rev-vdW-DF2 run on CH3CC(ads) on nitrogen-terminated ε-TaN(10-11) finished: smallest bond length between C of the adsorbate and Ta of the surface = 2.12 Å, largest C-C bond length inside the adsorbate = 1.51 Å, longest C-H bond length in the adsorbate = 1.13 Å